[r²SCAN] Ag1 In1 Sc1 in P63/mmc, hexagonal: average Sc Bader charge = 1.44 e, average Ag Bader charge = -0.98 e, average In Bader charge = -0.46 e
[r²SCAN] K1 P3 Si2 in C2/c, monoclinic: bulk modulus = 46 GPa
[r2SCAN+rVV10] Cs2 Pu3 Se6 in C2/m, monoclinic: average Cs Bader charge = 0.80 e, average Pu Bader charge = 1.79 e, average Se Bader charge = -1.16 e
[r²SCAN] As1 Ba1 Ir2 P1 in I4mm, tetragonal: color coordinate L* = 68, CIELAB a* = 3, b* = 4, C* value in CIELAB color space = 5
[r²SCAN] Co1 Ga2 Rh4 Zn1 in P4/mmm, tetragonal: occupation n_3d per Co atom = 7.5, normalized first moment of the occupied Co 3d projected density of states about EF = -3.05 eV, occupation n_4d per Rh atom = 8.5, normalized first moment of the occupied Rh 4d projected density of states about EF = -2.63 eV, occupation n_3d per Zn atom = 10, normalized first moment of the occupied Zn 3d projected density of states about EF = -7.22 eV
[r²SCAN] NaCm(SO4)2 in P-1, triclinic: E_hull = 0.0 meV/atom, E_coh per atom = 4.98 eV atom⁻¹, density = 5.05 g/cm^3, total magnetization = 0.00 μB per formula unit, formation energy with SOC = -2.178 eV atom⁻¹
[r²SCAN] Ti2Ni2In in P42/mnm: interband ε2 at 0.5 eV = 43, interband ε2 at 0.75 eV = 39, interband ε2 at 1 eV = 38, interband ε2 at 1.25 eV = 35, interband ε2 at 1.5 eV = 32, interband ε2 at 2 eV = 27
[r²SCAN] Mg6AuIn in P4/mmm: R(450 nm) = 81 %, R(550 nm) = 82 %, R(633 nm) = 81 %, R(650 nm) = 81 %
[r²SCAN] YAgIn in P-6m2: average Y Bader charge = 1.63 e, average Ag Bader charge = -0.93 e, average In Bader charge = -0.70 e
[r²SCAN] Cs1 O7 P2 Yb1 in P21/c, monoclinic: Vzz at the Cs nucleus = -6.72 ×10²¹ V/m², Cs quadrupolar asymmetry parameter ηQ = 0.53, modulus of the cesium nuclear quadrupole coupling e²Qq/h = 0.558 MHz, highest-frequency Cs NQR line = 0.116 MHz
[r2SCAN+rVV10] Au1 Br1 O3 Se1 in P-1, triclinic: occupation n_2p per O atom = 4.8, DOS-weighted average of E − E_VBM over occupied O 2p states = -3.51 eV
[r2SCAN+U] Ag1 Co1 O4 Rb2 in Amm2, orthorhombic: occupation n_2p per O atom = 5.0, DOS-weighted average of E − E_VBM over occupied O 2p states = -2.05 eV
[r²SCAN] In1 La5 Zn4 in P4/mmm, tetragonal (remark: metallic, and in good metals electrons carry most of the heat): bulk/shear modulus ratio = 2.02, longitudinal sound velocity vL = 3.55 km s⁻¹, shear sound velocity = 1.94 km s⁻¹, vm = 2.16 km s⁻¹, Debye temp. = 214 K, glass limit of κ_lat = 0.46 W/m·K
[r2SCAN + SOC] B3 H27 N5 Y1 in P63, hexagonal: energy separation of the spin-split valence bands = 0.00 meV, spin splitting ΔCB = 0.00 meV
[r2SCAN+rVV10] Na5USe5 in C2/m: conduction-band effective mass along b = 1.8 m₀, effective mass of electrons at an angle of 18° to [101] = 17 m₀
[r2SCAN+rVV10] C6H4AgN3O3 in P21/c, monoclinic: mdh* = 14 m₀, valence-band effective DOS at 300 K = 1.3e+21 per cm³, energy spacing of the two uppermost valence bands = 0.00 eV